Sr6TlPb [Pmm2], spin-unpolarized / r²SCAN / volume: 41.1 Å³/atom
HgCdAsBr [Pmma] / r²SCAN+D4 / volume: 30.9 Å³/atom